When the reaction PH3(g) → PH2* + H* (dissociative adsorption) at two bonded surface atoms (bare Si and bare Si) on otherwise H-terminated Si(110) (cell cross-section 1.25 nm² parallel to the surface) is calculated with transition-state theory on RPBE//r²SCAN+rVV10 (remark: r2SCAN+rVV10 missed its lab check on barriers), the log10 of the rate constant of crossing the barrier in s⁻¹ (from the adsorbed state, 800 °C) is 10.6 and the log10 of the rate constant of crossing the barrier in s⁻¹ (from the adsorbed state, 1000 °C) is 11.0. When the reaction OH* + aniline → NHPh* + H2O (surface group's replacement) on α-cristobalite SiO2(101) with single silanols (one OH per surface Si) at 4.9 per nm² (cell cross-section 1.63 nm² parallel to the surface) is calculated with transition-state theory on ωB97M-V//r²SCAN+rVV10 with a CCSD(T) cluster correction (remark: not checked against measurements), the log10 of the rate constant of crossing the barrier in s⁻¹ (from the adsorbed state, 300 °C) is -3.8 and the log10 of the rate constant of crossing the barrier in s⁻¹ (from the adsorbed state, 400 °C) is -1.4.